{"compound": "chalcopyrite AgGaS2", "system": "(1 1 0) facet, 4.1 Å film", "method": "PW91", "electron affinity [eV]": 3.93}
{"compound": "C11b NbSi2", "system": "(0 0 1) facet, 4.1 Å film", "method": "DFT (PBEsol)", "work function [eV]": 4.38, "measured": "NbSi2 (P6222): work function 4.18 eV (298 K)"}